DFT results

Crystal & Space group & System & Theory & Remark & Lowest eigenvalue of the elastic dipole tensor (positive for lattice expansion) [eV] & Middle principal value of the elastic dipole tensor P$_{ij}$ (positive = expands the crystal) [eV] & Maximum eigenvalue of the elastic dipole tensor P$_{ij}$ (positive = expansive) [eV] \\
\hline
cubic W & Im$\bar{3}$m & interstitial boron, in the lowest form on its migration path & r²SCAN & the same calculation in PBEsol missed its lab check & 12.4 & 12.4 & 32.2 \\